DFT results

1. amorphous form of InGaZnO4, O atom (bonded to 1 In, 1 Ga and 2 Zn; 3.88 Å from the defect) at an O vacancy (charge +2; the missing O was bonded to 1 In, 1 Ga and 1 Zn; nearest metals In at 2.1 Å, Ga at 2.3 Å, Zn at 2.4 Å, In at 3.0 Å and In at 3.4 Å): HSE06 on r2SCAN geometries (remark: such values missed their lab check; a learned potential made the glass) ¹⁷O quadrupole coupling C_Q (eQV_zz/h) -3.54 MHz